| Crystal | Method | Remark | Result |
|---|---|---|---|
| glassy IGZO (Zn:In:Ga = 57:29:14) | r²SCAN+rVV10 | a learned potential made the glass | density ρ 6.01 g/cm³ |
| glassy (Si0.57Ge0.43)O2 | r2SCAN | a learned potential made the glass | static dielectric constant 4.469 |
| glassy SiB4.375C7.125 (density 2.946 g/cm³) | r²SCAN+rVV10 | a learned potential made the glass; the glass is under strong stress | pressure 14.3 GPa |
| amorphous La44Ta25Si21Hf10 oxide | r²SCAN+rVV10 | a learned potential made the glass | specific heat capacity in the harmonic approximation at 500 K 0.397 J/(g K); specific heat capacity in the harmonic approximation at 600 K 0.412 J/(g K) |